Task: estimate the PET-OMat-S (machine-learned potential) result for the Mo-Au-Ni compound MoAu₃Ni in C2/c.
Answer: cell volume per atom 16.1 Å³/atom

Task: estimate the PBEsol result for Ni2AgCuAl6 in P3m1.
Answer: calculated E_g 0.00 eV

Q: What does HSE06 give for Cu₂CdO₄ (copper cadmium oxide) in I4₁/a ((001)-plane biaxial strain: +3%)?
A: The cell volume per atom is 11.2 Å³/atom.

Q: What does r²SCAN+rVV10 give for In₄AlP₄As in R3m ((112̄0)-plane biaxial strain: +2%)?
A: The effective mass of electrons is 0.07 m₀.